Compound	Symmetry	System	Method	Remark	Result
Ag1 O5 Se2	#15	-	r2SCAN+D4	-	formation energy -0.65 eV per atom
Li1 Zr5	#123	-	r2SCAN	-	formation energy 0.11 eV per atom
As1 Ga3 P2	#21	-	GFN1-xTB (tight binding)	-	volume 22.9 Å³ per atom
Hf1 O8 Zr3	#121	-	PBEsol	-	volume 11.0 Å³ per atom
Ru2PtAg	Pmmm	-	optB88-vdW	-	density of states within about 0.2 eV of the Fermi level 1.335 states/eV per atom; mean Fermi velocity 2.967 10⁵ m/s
K2 Li2 Se1 Te1	#99	uniaxial [110] strain of +2.4%	PET-OMat-S (machine-learned potential)	-	lowest optical phonon at the zone centre (negative if imaginary) 77.02 cm⁻¹
Au1 Ca2 Pd1	#123	-	PBEsol	-	bulk modulus 60 GPa
nickel orthosilicate spinel	-	-0.8% (110) biaxial strain	Hartree-Fock	-	net magnetic moment 0.57 μB per atom
Ti2AlC	R-3m	-	r2SCAN	-	formation energy -0.78 eV per atom
Co3 V2	#139	-	PBEsol	-	density of states within about 0.2 eV of the Fermi level 0.960 states/eV per atom; spin polarisation near the Fermi level -17.86 %; largest spin moment on one atom 1.144 μB
Mg1 O3 Zn2	#44	-	PET-OMAD-S (machine-learned potential)	-	energy relative to the P-3m1 structure -26.75 meV/atom
As3 Sb1 Y4	#65	-	OFR2	-	formation energy -1.59 eV per atom
Ag2 Ge1 Hg1 S3 Te1	#8	+1.5% (001) biaxial strain	GW (G0W0@r2SCAN)	doubtful	calculated smallest direct gap 0.733 eV
Ba1 In2 Se2 Te2	#5	-	PBEsol	-	shear modulus (Hill average) 15.01 GPa; Young's modulus (Hill average) 37.68 GPa; highest zone-centre vibration of the computed cell 216.0 cm⁻¹; energy of mixing from BaIn2Te4 and BaIn2Se4 in the I422 structure 12.03 meV/atom; Poisson's ratio (Hill average) 0.255; longitudinal speed of sound in a polycrystal 2.865 km/s
MgCd3Se2Te2	P3m1	at 8 GPa	PBEsol	without LO-TO splitting	highest zone-center phonon frequency 329 cm⁻¹
Ba1 Bi2 Ca1 I2 O4	#38	+1% (001) biaxial strain	PBEsol	without LO-TO splitting	highest zone-center phonon frequency 512 cm⁻¹